Computed values

Task: estimate the HSE06 result for an As vacancy near the As-terminated GaAs(001)/Al₂O₃ interface (6.5 Å into the GaAs from interface 1, the upper As-terminated (001) face of GaAs against Al2O3, at a site bonded to 4 Ga) (remark: one site in one model).
Answer: net spin moment (charge state +3) 0.00 μB and shortest distance across the vacancy, Ga-Ga (charge state +3) 4.82 Å

Task: estimate the HSE06 result for a carbon dangling bond (three silicon neighbors) with added chlorine near the interface between Al₂O₃ and the (0001) face of 4H-SiC (4H-SiC(0001̄) C-face/Al₂O₃, interface no. 2, 1.1 Å on the semiconductor side) (remark: one site in one model; the passivant doesn't stay bonded at the defect; the defect moves or rebonds away from this site; its depth differs with its charge).
Answer: net spin moment (charge state -2) 0.00 μB, length of the Cl atom's shortest bond, to Al (charge state -2) 2.302 Å and intrinsic atomic orbital (IAO) charge of the Cl atom (charge state -2) -0.06 e

Task: estimate the HSE06 result for CH on S's site in free-standing monolayer 1T-ZrS2 (remark: such sites, shapes and spins missed their lab check).
Answer: net spin moment (charge +2) 1 μB, net spin moment (charge +1) 0.0 μB, net spin moment (charge 0) 1 μB and net spin moment (charge -1) 0.0 μB

Q: What does HSE06 give for an N dangling bond (backed by three Ga) with added F near the interface of Si3N4 on the polar faces of GaN (1.0 Å into the GaN from interface 2, the N face, (000-1), of GaN against Si3N4) (remark: one site in one model)?
A: The net spin moment (charge state 0) is 0.00 μB, the length of the F atom's shortest bond, to N (charge state 0) is 1.447 Å and the intrinsic atomic orbital (IAO) charge of the F atom (charge state 0) is -0.21 e.

Task: estimate the HSE06 result for B on Si's site with added H near the interface of nitrided SiO2 on 4H-SiC(11-20) (d = 1.9 Å into 4H-SiC from interface 1) (remark: one site in one model).
Answer: net spin moment (charge state 0) 0.00 μB

Q: What does HSE06 give for a regular Si-Si bond with added H and OH near the interface of SiO2 on Si0.75Ge0.25(001) strained to Si (d_int = 1.6 Å (in Si₀.₇₅Ge₀.₂₅, from interface #1)) (remark: one site in one model; its depth differs with its charge)?
A: The net spin moment (charge state 0) is 0.00 μB.

Task: estimate the HSE06 result for interstitial H near the interface of SiO2 on relaxed Si0.5Ge0.5(001) (0.3-Å depth in Si₀.₅Ge₀.₅ relative to interface 1, 2 Si first neighbours at q = +1 versus 1 at q = -1) (remark: one site in one model).
Answer: net spin moment (charge state +1) 0.00 μB, length of the H atom's shortest bond, to Si (charge state +1) 1.611 Å and intrinsic atomic orbital (IAO) charge of the H atom (charge state +1) -0.19 e

Task: estimate the HSE06 result for an N vacancy decorated with 2 H atoms in the interfacial region of SiO₂ on the polar faces of GaN (1.3 Å deep in GaN, interface 1, Ga-face (0001) GaN/SiO₂) (remark: one site in one model; the defect moves or rebonds away from this site; its depth differs with its charge).
Answer: net spin moment (charge state +1) 0.00 μB

Q: What does HSE06 give for oxygen vacancy with 2 incorporated hydrogen atoms near the interface of amorphous HfO₂ on amorphous SiO₂ (0.8 Å deep in a-SiO₂, measured from interface 1) (remark: one site in one model)?
A: The net spin moment (charge state 0) is 0.00 μB.

Q: What does HSE06-D3(BJ) on r2SCAN+rVV10 geometries give for single H atom on free-standing 1H-WSe₂ (monolayer), two Se vacancies, one per face, at the shortest possible distance (at the penetration transition state)?
A: The net spin moment is 1 μB and the computed gap between the filled and empty levels at Γ (in a periodic sheet of 79 atoms) is 0.88 eV.

Task: estimate the HSE06 result for an O vacancy near the interface of amorphous La2O3 on amorphous SiO2 (4.6 Å into the amorphous SiO2 from interface 2, at a site bonded to 2 Si) (remark: one site in one model).
Answer: net spin moment (charge state -2) 0.00 μB and shortest distance across the vacancy, Si-Si (charge state -2) 2.46 Å

Q: What does HSE06 give for In_Hf point defect close to the interface of amorphous HfO₂ on amorphous InGaZnO₄ (layer: amorphous HfO₂, distance from interface 1: 0.4 Å, bonded atoms: 6 O) (remark: one site in one model)?
A: The net spin moment (charge state 0) is 1 μB, the length of the In atom's shortest bond, to O (charge state 0) is 1.996 Å, the intrinsic atomic orbital (IAO) charge of the In atom (charge state 0) is 1.16 e and the largest Hirshfeld spin of one atom, on O (charge state 0) is 0.47 μB.

Task: estimate the HSE06 result for a vacant Ge site near the boundary between SiO₂ and a Ge(001) substrate (4.9 Å into Ge from interface 1, 4-fold Ge-coordinated site) (remark: one site in one model).
Answer: net spin moment (charge state -4) 0.00 μB and shortest distance across the vacancy, Ge-Ge (charge state -4) 2.95 Å

Q: What does HSE06 give for an O vacancy with added N near the interface of amorphous Al2O3 on amorphous InGaZnO4 (0.7 Å into the amorphous InGaZnO4 from interface 2) (remark: one site in one model; the passivant doesn't stay bonded at the defect)?
A: The net spin moment (charge state +4) is 1 μB, the length of the N atom's shortest bond, to O (charge state +4) is 1.301 Å, the intrinsic atomic orbital (IAO) charge of the N atom (charge state +4) is 0.11 e and the largest Hirshfeld spin of one atom, on N (charge state +4) is 0.56 μB.

Q: What does HSE06 give for Mo_W in free-standing monolayer 2H-WS₂ under 2% biaxial tensile strain (remark: such sites, shapes and spins missed their lab check)?
A: The net spin moment (charge 0) is 0.0 μB, the distance from the Mo atom to its nearest neighbour, S (charge 0) is 2.41 Å and the Bader charge of the Mo atom (charge 0) is 1.29 e.

Task: estimate the HSE06 result for the W_Hf–V_S complex in free-standing monolayer 1T-HfS₂ (remark: such sites, shapes and spins missed their lab check).
Answer: net spin moment (charge -2) 0.0 μB, distance from the W atom to its nearest neighbour, S (charge -2) 2.38 Å and Bader charge of the W atom (charge -2) 0.99 e

Q: What does HSE06-D3(BJ) on r2SCAN+rVV10 geometries give for one H2 molecule on free-standing graphene with a four-atom hole (one C and its three neighbours) (at the penetration transition state) (remark: the spin state depends on the k-mesh)?
A: The net spin moment is 1 μB.